DFT results

Within r2SCAN, an O atom (bonded to 2 In and 2 Zn; 3.32 Å from the defect) at an O vacancy (charge +2; the missing O was bonded to 2 In and 2 Zn; nearest metals Zn at 2.3 Å, In at 2.5 Å, Zn at 3.1 Å, Ga at 3.3 Å and In at 3.3 Å) in InGaZnO4 (amorphous, low density, 5.24 g/cm³) (remark: such values missed their lab check; a learned potential made the glass) is found to have an oxygen-17 quadrupolar coupling C_Q of 2.87 MHz and a η (EFG) of 0.10.
Within r2SCAN, an O atom (bonded to 1 In, 1 Ga and 2 Zn; 3.87 Å from the defect) at interstitial H (charge -1; as H on metal; nearest metals In at 1.8 Å, In at 1.9 Å, Ga at 2.8 Å, In at 3.4 Å and Ga at 3.5 Å) in non-crystalline In–Ga–Zn oxide with [In]:[Ga]:[Zn] = 2:1:1 (remark: such values missed their lab check; a learned potential made the glass; usually not the lowest form at this charge) is found to have an oxygen-17 quadrupolar coupling C_Q of -2.81 MHz and a η (EFG) of 0.88.
Within LAK on r2SCAN geometries, an O atom (bonded to 3 In and 1 Zn at 1.98 to 2.35 Å) in non-crystalline In–Ga–Zn oxide with [In]:[Ga]:[Zn] = 5:1:6 (defect-free, melt-quenched sample 2) (remark: such values missed their lab check; a learned potential made the glass) is found to have an oxygen-17 quadrupolar coupling C_Q of -3.33 MHz.